At the r2SCAN ΔSCF level, an O atom (neighbours Ga at 1.98 Å (which has 5 O), In at 2.11 Å (6 O), In at 2.16 Å (6 O), In at 2.19 Å (6 O)) in amorphous ternary oxide containing indium and gallium in a mole ratio of 2 to 1 (defect-free, quenched sample 5) (remark: not checked against measurements; a learned potential made the glass) shows a ΔEB(O 1s) with respect to the pristine-film O average of 0.10 eV. According to optB88-vdW//rev-vdW-DF2, SiH2Cl2* → SiHCl2* + H* on O-precovered, Si-terminated tetragonal WSi2(112) (12.9 O/nm²) (1.24 nm² cell) (remark: the same calculation in rev-vdW-DF2 missed its lab check on clean surfaces' barriers; the surface itself rearranges; the barrier may be too high, as the path starts above the reactants' lowest state; the layer rearranges into a higher form than its reference, and a lower one may exist; may include a further rebuilding of the surface) has an Ea from the adsorbed reactant of 2.05 eV and a reverse reaction barrier with respect to separately adsorbed products of 2.30 eV. According to PBEsol at r2SCAN's lattice, a Li substitutional on Ga in wurtzite gallium mononitride [P63mc] (charge -2, C3v symmetry, local vibrational mode: the 3rd highest of 7, 2-fold degenerate, in a phonon gap) (remark: its lab check passed, but had no case like this) has a ν_harm of 506 cm-1. According to B2GP-PLYP-D3(BJ)//ωB97X-D3(BJ), gaseous CoCp(CO)(OH2) (name: aqua(carbonyl)(cyclopentadienyl)cobalt) (remark: not checked against measurements; a ground state's spin is unsure; spin-contaminated) has an ionisation energy (vertical) of 6.68 eV, an adiabatic IP of 6.01 eV and an electron affinity (adiabatic, anion in loosely held pieces) of 1.10 eV. At the PBE0-D3(BJ)/SMD//B3LYP-D4 with no outer waters and a literature proton hydration energy level, the acid dissociation [Ru(C5H7O2)(H2O)4]⁺ ⇌ [Ru(C5H7O2)(OH)(H2O)3] + H⁺ in water (ligand, in any protonation state: acetylacetonate) (remark: the same calculation in ωB97M-V/SMD missed its lab check; the method's mean absolute error on like measurements is 4.1 log units; a structure keeps a stray imaginary mode) shows an acid ionization constant (pK_a) at 25 °C of 12.9. According to LAK on r2SCAN geometries, an O atom (bonded to 1 In, 1 Ga and 1 Zn; 2.70 Å from the defect) at an O vacancy (charge +2; the missing O was bonded to 1 In, 2 Ga and 1 Zn; nearest metals In at 2.2 Å, Ga at 2.3 Å, Ga at 2.3 Å, Zn at 2.4 Å and Ga at 3.2 Å) in amorphous In-Ga-Zn oxide (In:Ga:Zn = 1:2:1) (remark: such values missed their lab check; a learned potential made the glass; includes a lasting rearrangement of the glass) has a nuclear quadrupole coupling constant C_Q of ¹⁷O of 5.50 MHz. At the LDA on PBEsol geometries level, Ru72Si18N10 in the amorphous state (melt-quenched) (remark: a learned potential made the glass) shows a g(EF) of 0.82 states/(eV atom). At the RPBE ΔSCF on r2SCAN+rVV10 geometries level, a surface Ti atom (bonded to 7 Si, and to O and C of the adsorbate; level with the adsorbate-free surface's top heavy atom) beside reacted Mo(CO)6 (split into C6MoO5 (on Si and Ti) and O (on Si and Ti)) on clean (001)-oriented C54 TiSi2 surface (coverage 0.64 per nm²) (remark: its lab check passed, but had no case like this; the thin slab distorts; the surface is metastable, as it has a lower form; other products may be lower) shows a Ti 2p3/2 CLS relative to the substrate component of 0.63 eV. According to RPBE ΔSCF on r2SCAN+rVV10 geometries, an N atom (in C9H24HfN3; bonded to 2 C and Hf; one of 2 alike) of reacted Hf(NEtMe)4 (split into C9H24HfN3 (on Mo and O) and C3H8N (on Mo)) on Mo(110), with half a layer of O in threefold hollows (2×1) (coverage 0.55 per nm²) (remark: its lab check passed, but had no case like this; other products may be lower) has an EB(N 1s) (EF = 0, calibrated to one experimental line) of 397.83 eV. According to ωB97M-V/SMD//B3LYP-D4, the cleavage by HF with H3PO4 of the Si–O bond of Si(NH2)(OH)2–OSiH3, a silicon oxynitride cluster, in aqueous medium (3 further explicit waters, etchant at 1 mol/L, its parts already together, associative path) (remark: this method missed its lab check; the change with temperature is unreliable; probably overstates the barrier, as another protonated group would leave first) has an overall free-energy barrier ΔG‡ (80 °C, largest climb from the reactants or any earlier minimum, even an off-pathway one) of 59.3 kJ mol⁻¹, a lg(k/s⁻¹) per bond from Eyring theory at 80 °C and c(preassociated etchant) = 1 mol/L of 4.1, an overall free-energy barrier ΔG‡ (160 °C, largest climb from the reactants or any earlier minimum, even an off-pathway one) of 59.5 kJ mol⁻¹ and a lg(k/s⁻¹) per bond from Eyring theory at 160 °C and c(preassociated etchant) = 1 mol/L of 5.8. At the HSE level, the La-on-Si substitutional center near the interface of SiO2 with the polar basal planes of 4H-SiC (3.0 Å into the amorphous SiO2 from interface 2, the C face, (000-1), of 4H-SiC against SiO2, at a site bonded to 1 C + 3 O) (remark: one site in one model; shallow levels aren't counted; includes a wider rearrangement of the stack) shows a stable charge state at the VBM of 4H-SiC of 1 e and a stable charge state at the CBM of 4H-SiC of -1 e. According to ωB97M-V/SMD//B3LYP-D4, H3O⁺-assisted scission of the Hf–O bond of Hf(OH)3–OZr(OH)3, a cluster model of doped or mixed HfO2, by HF in aqueous solution (3 further explicit waters, etchant at 1 mol/L, its parts already together, a path on which the metal first binds the new group) (remark: this method missed its lab check; the metal has fewer neighbors than in many solids, so may react far more easily than its film; the metal may hold too few waters; ωB97M-V's barriers on metals are below measured ones; forms with a further bridge, which can be much lower, were left out) has a ΔG‡ at 25 °C (maximum rise in G from the reactants or any prior minimum) of 55.7 kJ mol⁻¹ and a lg(k/s⁻¹) per bond from Eyring theory at 25 °C and c(preassociated etchant) = 1 mol/L of 3.0. According to B2GP-PLYP-D3(BJ)//ωB97X-D3(BJ), gaseous AuCl (name: gold monochloride) (remark: this method's mean absolute error is over its lab check's limit) has an adiabatic electron affinity (EA_a) of 2.13 eV. At the PBE0-D3(BJ)/SMD//B3LYP-D4 with 12 explicit outer waters level, the reaction [Zr(OH)4(H2O)2] + C6H6O3 ⇌ [Zr(C6H5O3)(OH)3(H2O)] + 2 H2O in aqueous solution (ligand, in any protonation state: maltolate) (remark: not checked against measurements, and ωB97M-V/SMD's mean absolute error on binding constants is 2.5 log units) shows a common logarithm of the reaction equilibrium constant at 25 °C of 8.1. At the HSE level, a Zn substitutional on Ga neighboring a Sn substitutional on Ga in monoclinic gallium sesquioxide (charge +1, spin 1/2, on the Ga site with 4 O at a mean 1.84 Å and the Ga site with 6 O at a mean 2.00 Å, about Cs symmetry, nucleus: Ga with 6 O at 1.92 to 2.08 Å, 2.05 Å from the atom with the most spin, mean of 2 alike) (remark: the isotropic part lacks core polarization) shows a ⁶⁹Ga A-tensor eigenvalue of least magnitude of -49.4 MHz, a ⁶⁹Ga A-tensor eigenvalue of intermediate magnitude of -50.2 MHz and a largest-magnitude principal value of the ⁶⁹Ga hyperfine tensor of -51.6 MHz. According to r²SCAN, an excess Mg atom in non-crystalline TaN (relaxed from the largest voids, mean over sites) (remark: this method missed its lab check; a learned potential made the glass; an estimate, as the glass settled further at some sites; some hops end in hardly any well; single hops understate the barrier to diffusion) has a transition-state solution energy for the easiest hop, relative to bulk magnesium of 2.20 eV. At the r2SCAN+rVV10//rev-vdW-DF2 level, Cu(P(CH3)3)(acac) adsorbed on Al/Cu-terminated η2-CuAl(001) (axes b < c < a) (acac: acetylacetonate) (remark: the same calculation in rev-vdW-DF2 missed its lab check) shows an Ead (negative = bound) of -3.60 eV and a formation energy relative to Cu(s), CH4(g), H2O(g), PH3(g) and H2(g) of 4.30 eV. At the LAK on r2SCAN geometries level, a Zn atom (neighbours O at 1.97, 2.07, 2.08 and 2.22 Å; H at 1.65 Å; nearest metal Zn at 2.97 Å; 1.65 Å from the defect) at interstitial H (charge -1; as H on metal; nearest metals Zn at 1.7 Å, Zn at 1.8 Å, Ga at 3.0 Å, Ga at 3.1 Å and Ga at 3.1 Å) in amorphous ternary oxide containing gallium and zinc in a mole ratio of 1 to 1 (remark: such values missed their lab check; a learned potential made the glass; usually not the lowest form at this charge) shows a ⁶⁷Zn quadrupole coupling C_Q (eQV_zz/h) of -24.8 MHz and a quadrupole asymmetry parameter η of 0.68. At the HSE level, Nb on Sn's site next to Zn on Sn's site in rutile SnO2 [P42/mnm] (charge 0, spin 1/2, about Cs symmetry, nucleus: Sn with 6 O at 2.00 to 2.17 Å, 2.17 Å from the atom with the most spin) (remark: the isotropic part lacks core polarization) shows a Fermi contact term of the ¹¹⁹Sn hyperfine interaction of 116 MHz and an axial component b of the tin-119 hyperfine tensor (A∥ = A_iso + 2b) of 6.22 MHz. At the r²SCAN level, tetragonal titanium monoaluminide [P4/mmm] (L10 structure, in uniaxial strain normal to (001), lateral lattice held) (remark: run without spin, though a magnetic state lies lower at the highest stress; past the first instability in r2SCAN) shows a dilatation at 42% applied strain in tension of 42.0 %. According to PBEsol ΔSCF on HSE06 geometries, an O atom (bonded to 2 Ga at 1.81 to 1.89 Å and 1 Zn at 1.92 Å; 3.8 Å from the defect's centre; 5.7 Å into the amorphous InGa3Zn2O8 from the other interface) at an O vacancy with added 2 H (charge +2; 5.9 Å into the amorphous InGa3Zn2O8 from the interface) in a stack of amorphous InGa3Zn2O8 with an amorphous HfO2 overlayer (remark: atoms' shifts narrowly missed their lab check; one small model of the interface; includes a wider rearrangement of the stack; atoms move off their sites; the passivant doesn't stay bonded at the defect) has an oxygen 1s binding energy minus its average over the interior of the amorphous InGa3Zn2O8 lacking the defect of -0.44 eV, an initial-state term of the O 1s XPS chemical shift, measured from the mean peak position within the amorphous InGa3Zn2O8 layer of the model without the defect of -0.58 eV and a total minus initial-state O 1s BE shift, both measured from the mean line inside the amorphous InGa3Zn2O8 with the defect absent of 0.14 eV. According to r2SCAN+rVV10 with HSE06 band edges, a Cl interstitial defect in antimonselite (diantimony triselenide) (with the pure elements as reservoirs) (remark: a lower state may be missing; not converged with the cell's size; not checked against measurements) has a defect formation energy E^f for a mid-gap Fermi level of -0.12 eV and a lowest-formation-energy charge state at midgap of -1 e. At the r²SCAN level, S at the Σ5 (210)[001] symmetric tilt grain boundary in fcc Au (one solute atom per 0.76 nm²) (remark: not checked against measurements) shows an energy change on moving the solute from a substitutional site in bulk Au to the free-surface site where cleavage leaves it of -1.67 eV. According to r²SCAN, a Ge substitutional on La in hexagonal lanthanum sesquioxide (net spin 0 μB at charge +1 and 1 μB at charge 0) (remark: one charge is never the lowest (negative U); the host also self-traps holes; such energies were too low in their lab check) has a vertical PL energy, valence band hole captured by the defect at q = 0 of 1.33 eV. According to r2SCAN+rVV10, the reaction P-O + CH3OH → P-OCH3 + H-O of one molecule with one P-O bond in P-doped amorphous SiO2 (PSG) with eight Si atoms for every P atom (simulation cell Si32P4O74) (at one 1.59 Å bond picked for a low transition state, with the attacked P bonded to 4 O, and the leaving O to 1 P and 1 Si at an angle of 136° to the bond, in the product) (remark: the glass is a bond-switching model) has a leaving-group distance d(P–O_lg) at the attacked P of 3.03 angstrom, a distance between the attacked P and the O of the molecule of 1.56 angstrom, a distance between the O of the molecule and the transferred H of 3.93 angstrom and a d(O_leaving–H_transferred) of 0.98 angstrom. According to harmonic transition-state theory on r2SCAN+rVV10//rev-vdW-DF2, the reaction Ru(dmpd)2* → Ru(CH3C(CH)CHC(CH2)CH3)(dmpd)* + H* on Ru(10-15) precovered with 11.8 H per nm² (1.69 nm² cell, dmpd: 2,4-dimethylpentadienyl) (remark: the same calculation in rev-vdW-DF2 missed its lab check on clean surfaces' barriers; may be too fast, as any rise to the separated fragments isn't counted) has a log10(sr) at 300 °C, with sr the reactive sticking coefficient without blocking by the layer of 0.0. At the HSE level, S-decorated O vacancy near the interface of amorphous HfO2 on amorphous SiO2 (1.2 Å into the amorphous HfO2 from interface 1) (remark: one site in one model; the defect moves or rebonds away from this site) shows a net spin polarization N↑ − N↓ in charge state +5 of 1 μ_B, a distance from the S atom to its nearest bonded neighbor, O, in the +5 charge state of 1.500 angstrom, an IAO partial charge on S (charge state +5) of 1.32 e and a maximum Hirshfeld spin moment on a single atom (S), charge state +5 of 0.51 μ_B. According to LAK on r2SCAN geometries, an O atom (neighbours Ga at 1.99 Å (which has 5 O), In at 2.15 Å (5 O), In at 2.18 Å (6 O), In at 2.45 Å (5 O); 2.8 Å from the defect) at an O vacancy (charge +2; the missing O was bonded to 3 In; nearest metals In at 2.7 Å, In at 2.7 Å, Ga at 2.8 Å, In at 2.9 Å and In at 3.2 Å) in amorphous In-Ga oxide (In:Ga = 1:1) (remark: such values missed their lab check; a learned potential made the glass) has a nuclear quadrupole coupling constant C_Q of ¹⁷O of 3.66 MHz and a quadrupole asymmetry parameter η of 0.66. According to r²SCAN, the C vacancy neighboring an Al substitutional on Si in 4H-carborundum (on the hexagonal site of C and the quasi-cubic site of Si, net spin 1 μB at charge 0 and 0 μB at charge -1) (remark: the spin is unsure; such values missed their lab check) has a full width at half maximum of the emission band at 0 K for hole capture at charge -1 of 0.41 eV. At the RPBE on rescaled r2SCAN geometries level, interstitial N in NiSi2 [Fm-3m] (most stable site, N next to 2 Si and 1 Ni, N taken from N2 gas) (remark: not checked against measurements) shows a solution energy without ZPE correction of 1.81 eV and a heat of solution with the ZPE correction calculated in r2SCAN of 1.85 eV. At the r2SCAN on HSE06 geometries level, a substitutional Be atom in diamond (carbon) (charge -1, spin 1/2, about C3v symmetry, nucleus: C with 4 C at 1.50 to 1.55 Å, 1.5 Å from the atom with the most spin, mean of 3 alike) (remark: in a test radical the isotropic part was over 25% off the all-electron value) shows a ¹³C Fermi contact term a of -9.83 MHz and a dipolar ¹³C hyperfine coupling constant T (A∥ = a_iso + 2T) of 2.33 MHz. At the RPBE//rev-vdW-DF2 level, the surface reaction Co(CO)3(NO)(a) → Co(CO)3(a) + NO(a) on Si-terminated CoSi2(111) with I preadsorbed at 5.4 atoms nm⁻² (1.12 nm² cell) (remark: only an estimate, as no saddle converged) shows an energy of the activated complex relative to the reactant in the gas phase of 2.81 eV.